Simulation summary

r2SCAN+SOC predicts that a neutral Bi vacancy in BiZrSc (I4/mmm) (supercell size: 30 atoms) has an average DOS within approximately ±0.4 eV of the Fermi level of 1.013 states/eV per atom.
HSEsol predicts that Au23AgNb8 (I4mm) has an average DOS within approximately ±0.4 eV of the Fermi level of 0.456 states/eV per atom.